Calculated properties

When a surface Ti atom (bonded to 5 N, and to S of the adsorbate; 0.1 Å below the adsorbate-free surface's top heavy atom) beside intact adsorbed PhSH on bare TiN(100) (coverage 0.86 per nm²) is calculated with RPBE ΔSCF on r²SCAN+rVV10 geometries (remark: its lab check passed, but had no case like this), the core-level Ti 2p3/2 binding-energy shift (relative to the substrate's own line) is 0.04 eV.
When a Ti atom (in Cl2HOTi; bonded to O and 2 Cl, and to 2 O of the surface) of the adsorbed product of the step O-TiCl3* + H2O → O-TiCl2(OH)* + HCl (earlier: TiCl4 binds at O-H and loses Cl as HCl) on TiO2(001) (anatase, hydroxylated, terminal OH at 4.7 nm⁻²) (adsorbed at a surface density of 0.78 × 10¹⁴ per cm²) is calculated with HSE06 ΔSCF on r²SCAN+rVV10 geometries (remark: its lab check passed, but had no case like this; the real surface's full reconstruction is left out; the product may have lower forms; less sure, as electrons probably drifted into a level that the hole pulls down; less sure for a transition metal in a compound), the core-level Ti 2p3/2 binding-energy shift (relative to the substrate's own line) is -0.17 eV.
We ran PBEsol ΔSCF on r²SCAN+rVV10 geometries on a Ti atom (bonded to 4 Cl, and to Ru of the surface) of intact adsorbed TiCl4 on bare Ru(0001) slab (adsorbed at a surface density of 0.99 × 10¹⁴ per cm²) (remark: not checked against measurements; less sure for a transition metal in a compound) and found that its core-level Ti 2p3/2 binding-energy shift (relative to Ti bonded to 4 Cl in gaseous TiCl4, after adding the adsorbate-free surface's work function) is -4.87 eV.
We ran PBEsol ΔSCF on r²SCAN+rVV10 geometries on a surface Ti atom (bonded to 8 Si, and to In of the adsorbate; 0.1 Å below the adsorbate-free surface's top heavy atom) beside reacted InMe3 (split into C2H6In (on Si and Ti) and CH3 (on Si)) on bare C54-TiSi2(001) (coverage 0.64 per nm²) (remark: its lab check passed, but had no case like this; the thin slab distorts; the surface is metastable, as it has a lower form; other products may be lower) and found that its core-level Ti 2p3/2 binding-energy shift (relative to the substrate's own line) is 0.46 eV.
When a Ti atom (in Cl3H2HfO3Ti; bonded to 2 O and 3 Cl) of the adsorbed product of the step Hf-O-H* + TiCl4 → Hf-O-TiCl3* + HCl (earlier: HfCl4 binds at O-H and loses Cl as HCl, then H2O replaces the grafted group's Cl with OH, releasing HCl (three times)) on α-cristobalite SiO2(101) surface with 4.9 single silanol groups per nm² (adsorbed at a surface density of 0.61 × 10¹⁴ per cm²) is calculated with HSE06 ΔSCF on r²SCAN+rVV10 geometries (remark: not checked against measurements; the product may have lower forms; less sure for a transition metal in a compound), the core-level Ti 2p3/2 binding-energy shift (relative to Ti bonded to 4 Cl in gaseous TiCl4) is -0.96 eV.
We ran HSE06 ΔSCF on r²SCAN+rVV10 geometries on a Ti atom (bonded to 4 Br, and to N of the surface) of intact adsorbed TiBr4 on β-Si3N4(0001) surface with 6.0 NH2 and 6.0 NH groups per nm² (adsorbed at a surface density of 0.67 × 10¹⁴ per cm²) (remark: not checked against measurements; less sure, as electrons probably drifted into a level that the hole pulls down; less sure for a transition metal in a compound) and found that its core-level Ti 2p3/2 binding-energy shift (relative to Ti bonded to 4 Br in gaseous TiBr4) is -2.69 eV.
We ran HSE06 ΔSCF on r²SCAN+rVV10 geometries on a Ti atom (bonded to 4 Cl, and to O of the surface) of intact adsorbed TiCl4 on amorphous Al2O3 bearing 7.2 fluorine atoms per square nanometer (adsorbed at a surface density of 0.90 × 10¹⁴ per cm²) (remark: not checked against measurements; one small patch, and a learned potential made the glass; the surface is metastable, as it has a lower form; partly dissociated, with a bond stretched by over 18%; a bond of the surface opens; less sure, as electrons probably drifted into a level that the hole pulls down; less sure for a transition metal in a compound) and found that its core-level Ti 2p3/2 binding-energy shift (relative to Ti bonded to 4 Cl in gaseous TiCl4) is -0.61 eV.
When a Ti atom (in Br3Ti; bonded to 3 Br, and to 4 Si of the surface) of reacted TiBr4 (split into Br3Ti (on Si) and Br (on Si)) on bare Si(100), with buckled dimers (p(2×2)) (coverage 0.85 per nm²) is calculated with HSE06 ΔSCF on r²SCAN+rVV10 geometries (remark: not checked against measurements; other products may be lower; less sure, as electrons probably drifted into a level that the hole pulls down; less sure for a transition metal in a compound), the core-level Ti 2p3/2 binding-energy shift (relative to Ti bonded to 4 Br in gaseous TiBr4) is -3.54 eV.
We ran PBEsol ΔSCF on r²SCAN+rVV10 geometries on a Ti atom (bonded to 4 N, and to Co of the surface) of intact adsorbed Ti(NMe2)4 on CoSi2(111) (bare, Si-Co-Si termination) (adsorbed at a surface density of 0.91 × 10¹⁴ per cm²) (remark: not checked against measurements; less sure for a transition metal in a compound) and found that its core-level Ti 2p3/2 binding-energy shift (relative to Ti bonded to 4 N in gaseous Ti(NMe2)4, after adding the adsorbate-free surface's work function) is 0.07 eV.
When a Ti atom (in C6H18N3Ti; bonded to 3 N, and to O of the surface) of reacted Ti(NMe2)4 (split into C6H18N3Ti (on O and Zn) and C2H6N (on Ga)) on clean a-InGaZnO4 slab (adsorbed at a surface density of 0.86 × 10¹⁴ per cm²) is calculated with PBEsol ΔSCF on r²SCAN+rVV10 geometries (remark: not checked against measurements; one small patch, and a learned potential made the glass; other products may be lower; less sure, as electrons probably drifted into a level that the hole pulls down; less sure for a transition metal in a compound), the core-level Ti 2p3/2 binding-energy shift (relative to Ti bonded to 4 N in gaseous Ti(NMe2)4) is 2.01 eV.
We ran RPBE ΔSCF on r²SCAN+rVV10 geometries on a Ti atom (bonded to 4 Cl, and to 4 Al of the surface) of intact adsorbed TiCl4 on bare Al(111) slab (adsorbed at a surface density of 0.91 × 10¹⁴ per cm²) (remark: not checked against measurements; less sure for a transition metal in a compound) and found that its core-level Ti 2p3/2 binding-energy shift (relative to Ti bonded to 4 Cl in gaseous TiCl4, after adding the adsorbate-free surface's work function) is -5.86 eV.